gaseous VS2, name: vanadium disulfide; ωB97M-V//ωB97X-D3(BJ) (remark: spin-contaminated); positive-ion energy change on relaxing from the neutral's geometry (ion undergoes rearrangement): -1.55 eV
gaseous Mo(cod)(CO)4, name: tetracarbonyl(1,5-cyclooctadiene)molybdenum; ωB97M-V//ωB97X-D3(BJ); change in cation energy upon geometry optimization from the neutral structure: -0.31 eV
gaseous RuClBr, name: bromochlororuthenium; ωB97M-V//ωB97X-D3(BJ); change in cation energy upon geometry optimization from the neutral structure: -0.39 eV; anion relaxation energy (E_relaxed − E_neutral geometry): -0.08 eV
gaseous WO(OH), name: hydroxooxotungsten; ωB97M-V//ωB97X-D3(BJ); change in cation energy upon geometry optimization from the neutral structure: -0.66 eV
gaseous AlH2(iPr), name: dihydrido(isopropyl)aluminium; ωB97M-V//ωB97X-D3(BJ); change in cation energy upon geometry optimization from the neutral structure: -0.95 eV
gaseous HfF(NMe2), name: (dimethylamido)fluorohafnium; ωB97M-V//ωB97X-D3(BJ); change in cation energy upon geometry optimization from the neutral structure: -0.23 eV; anion relaxation energy (E_relaxed − E_neutral geometry): -0.12 eV
gaseous InMe2(iPr), name: isopropyldimethylindium; ωB97M-V//ωB97X-D3(BJ); change in cation energy upon geometry optimization from the neutral structure: -1.04 eV
gaseous Ge2H4, name: digermene; ωB97M-V//ωB97X-D3(BJ); change in cation energy upon geometry optimization from the neutral structure: -0.30 eV; anion relaxation energy (E_relaxed − E_neutral geometry): -0.91 eV
gaseous Ge(CH2SiMe3)Cl3, name: trichloro(trimethylsilylmethyl)germane; ωB97M-V//ωB97X-D3(BJ); change in cation energy upon geometry optimization from the neutral structure: -0.90 eV
gaseous Zr(OH)2, name: dihydroxozirconium; ωB97M-V//ωB97X-D3(BJ) (remark: a ground state's spin is unsure; not a one-electron transition, so may not be a spectrum's first strong band); change in cation energy upon geometry optimization from the neutral structure: -0.28 eV
gaseous GeI4, name: germanium tetraiodide; ωB97M-V//ωB97X-D3(BJ); positive-ion energy change on relaxing from the neutral's geometry (ion undergoes rearrangement): -0.58 eV; anion relaxation energy (E_relaxed − E_neutral geometry): -0.82 eV
gaseous Zr(NHMe)(OMe)3, name: trimethoxo(methylamido)zirconium; ωB97M-V//ωB97X-D3(BJ); change in cation energy upon geometry optimization from the neutral structure: -0.69 eV
gaseous TiH2, name: titanium dihydride; ωB97M-V//ωB97X-D3(BJ); positive-ion energy change on relaxing from the neutral's geometry (ion undergoes rearrangement): -0.93 eV
gaseous Sn(OH)2, name: dihydroxotin; ωB97M-V//ωB97X-D3(BJ); change in cation energy upon geometry optimization from the neutral structure: -0.39 eV; anion relaxation energy (E_relaxed − E_neutral geometry): -0.19 eV
gaseous Rh(CO), name: carbonylrhodium; ωB97M-V//ωB97X-D3(BJ); change in cation energy upon geometry optimization from the neutral structure: -0.20 eV; anion relaxation energy (E_relaxed − E_neutral geometry): -0.16 eV
gaseous BCl(NEtMe), name: chloro(ethylmethylamido)boron; ωB97M-V//ωB97X-D3(BJ); change in cation energy upon geometry optimization from the neutral structure: -1.55 eV; anion relaxation energy (E_relaxed − E_neutral geometry): -0.44 eV
gaseous TeO2(OH), name: hydroxodioxotellurium; ωB97M-V//ωB97X-D3(BJ); positive-ion energy change on relaxing from the neutral's geometry (ion undergoes rearrangement): -1.35 eV; anion relaxation energy (E_relaxed − E_neutral geometry): -0.41 eV
gaseous AlH2Me, name: dihydrido(methyl)aluminium; ωB97M-V//ωB97X-D3(BJ); change in cation energy upon geometry optimization from the neutral structure: -0.93 eV
gaseous Mo(OAc)2, name: bis(acetato)molybdenum; ωB97M-V//ωB97X-D3(BJ); change in cation energy upon geometry optimization from the neutral structure: -0.69 eV
gaseous SiH3(OH), name: silanol; ωB97M-V//ωB97X-D3(BJ); change in cation energy upon geometry optimization from the neutral structure: -0.50 eV
gaseous SiMe(OH)3, name: trihydroxy(methyl)silane; ωB97M-V//ωB97X-D3(BJ); change in cation energy upon geometry optimization from the neutral structure: -1.18 eV
gaseous Ni(CO)4, name: tetracarbonylnickel; ωB97M-V//ωB97X-D3(BJ); change in cation energy upon geometry optimization from the neutral structure: -0.64 eV
gaseous InMe(NHMe), name: methyl(methylamido)indium; ωB97M-V//ωB97X-D3(BJ); change in cation energy upon geometry optimization from the neutral structure: -1.19 eV; anion relaxation energy (E_relaxed − E_neutral geometry): -0.39 eV
gaseous Mo(CF3)F5, name: pentafluoro(trifluoromethyl)molybdenum; ωB97M-V//ωB97X-D3(BJ); positive-ion energy change on relaxing from the neutral's geometry (ion undergoes rearrangement): -3.96 eV; anion relaxation energy (E_relaxed − E_neutral geometry): -0.74 eV
gaseous MnO2F, name: fluorodioxomanganese; ωB97M-V//ωB97X-D3(BJ) (remark: a ground state's spin is unsure; spin-contaminated); positive-ion energy change on relaxing from the neutral's geometry (ion undergoes rearrangement): -2.43 eV
gaseous LuMe2, name: dimethyllutetium; ωB97M-V//ωB97X-D3(BJ); change in cation energy upon geometry optimization from the neutral structure: -0.10 eV; anion relaxation energy (E_relaxed − E_neutral geometry): -0.03 eV
gaseous AlMe2(GeH3), name: (germyl)dimethylaluminium; ωB97M-V//ωB97X-D3(BJ); change in cation energy upon geometry optimization from the neutral structure: -0.84 eV
gaseous SiMe(OH), name: hydroxo(methyl)silicon; ωB97M-V//ωB97X-D3(BJ); change in cation energy upon geometry optimization from the neutral structure: -0.37 eV
gaseous BCl(OH)2, name: chlorodihydroxyborane; ωB97M-V//ωB97X-D3(BJ); change in cation energy upon geometry optimization from the neutral structure: -0.62 eV
gaseous GeHI3, name: triiodogermane; ωB97M-V//ωB97X-D3(BJ); positive-ion energy change on relaxing from the neutral's geometry (ion undergoes rearrangement): -0.53 eV; anion relaxation energy (E_relaxed − E_neutral geometry): -1.00 eV
gaseous Re(OH), name: hydroxorhenium; ωB97M-V//ωB97X-D3(BJ); change in cation energy upon geometry optimization from the neutral structure: -0.05 eV; anion relaxation energy (E_relaxed − E_neutral geometry): -0.24 eV
gaseous CH2F2, name: difluoromethane; ωB97M-V//ωB97X-D3(BJ); change in cation energy upon geometry optimization from the neutral structure: -0.56 eV